Calculated properties

r2SCAN+rVV10 and r2SCAN gives Ba2SnTe2S2 in P21/m a Fröhlich α (electrons) of 1.79, a polaron binding energy for electrons of 30 meV, a polaron effective mass m*_p (electron) of 0.54 m₀, a Fröhlich coupling constant α for holes of 1.88, a h⁺ polaron binding energy of 33 meV and a polaron-renormalized hole effective mass of 0.84 m₀.
DFT (r2SCAN) predicts that Ru2ZrGe (ruthenium zirconium germanide) in Fm-3m (at 600 K) has a lattice thermal conductivity (k_L) of 9.0 W/(m·K), a lattice thermal conductivity κ_l in the absence of isotopic disorder of 9.8 W/(m·K), a lattice thermal conductivity κ_L for 100 nm grains of 7.4 W/(m·K), a lattice thermal diffusivity (D_lat) of 3.3 mm²/s, a C_V of 2.68 MJ/(m³ K) and a C_v-weighted anharmonic phonon linewidth as % of frequency of 0.88.